Calculated properties

With HSE06 ΔSCF on r2SCAN geometries, we obtain for non-crystalline In-Ga oxide of metal composition In:Ga = 1:1 (defect-free) (remark: such values missed their lab check; a learned potential made the glass) a highest value over 8 quenched samples of the change in the mean O 1s less In 3d binding-energy difference relative to crystalline In2O3 of 0.19 eV and a 1 × standard deviation of the change in the average binding-energy difference, O 1s minus In 3d, over 8 melt-quenched models of 0.06 eV. Calculations on amorphous indium gallium zinc oxide with an atomic ratio of In:Ga:Zn = 3:1:1 (quenched, defect-free, sample ID 6) with r2SCAN ΔSCF (remark: such values missed their lab check; a learned potential made the glass) yield a mean O 1s − In 3d core-level binding energy difference minus that of crystalline In2O3 of -0.01 eV, a shift in the mean binding-energy separation (O 1s minus Ga 2p) with respect to crystalline β-Ga2O3 of -0.42 eV and a mean O 1s − Zn 2p core-level binding energy difference minus that of crystalline ZnO of -0.33 eV. With r2SCAN ΔSCF, we obtain for amorphous In-Ga-Zn oxide (In:Ga:Zn = 2:1:3) (defect-free, quenched sample 5) (remark: such values missed their lab check; a learned potential made the glass) a mean O 1s − In 3d core-level binding energy difference minus that of crystalline In2O3 of 0.13 eV, a shift in the mean binding-energy separation (O 1s minus Ga 2p) with respect to crystalline β-Ga2O3 of -0.22 eV and a mean O 1s − Zn 2p core-level binding energy difference minus that of crystalline ZnO of -0.36 eV. With LAK ΔSCF on r2SCAN geometries, we obtain for amorphous In-Ga-Zn oxide (In:Ga:Zn = 10:1:1) (defect-free, quenched sample 6) (remark: such values missed their lab check; a learned potential made the glass) a mean O 1s − In 3d core-level binding energy difference minus that of crystalline In2O3 of -0.08 eV, a shift in the mean binding-energy separation (O 1s minus Ga 2p) with respect to crystalline β-Ga2O3 of -0.56 eV and a mean O 1s − Zn 2p core-level binding energy difference minus that of crystalline ZnO of -0.47 eV.